Calculated properties

orthorhombic TiNb₅Mo₆ (space group Immm), neutral Ti antisite on the Mo site (Ti(Mo)) (next to 7 Nb and 1 Ti), 24-atom cell, from the pure elements / HSE06 hybrid DFT (remark: doubtful: it includes the strain energy of another functional's geometry) / formation energy: 0.09 eV
Ta2MnFe (space group P4/mmm) / PBEsol+SOC / density of states within about 0.2 eV of the Fermi level: 0.679 states/eV per atom / largest spin moment on one atom: 1.027 μB / largest orbital moment on one atom, in size: 0.042 μB